First-principles data

| compound | system | method | remark | segregation energy from a substitutional site in bulk TaN (negative if bound) [eV] |
|---|---|---|---|---|
| O substituting for N at the Σ7 (21-30) twin boundary in WC-type TaN | N substitutional site, 3.3 Å off the boundary plane, 1 solute/0.90 nm² | r2SCAN | not checked against measurements | -0.85 |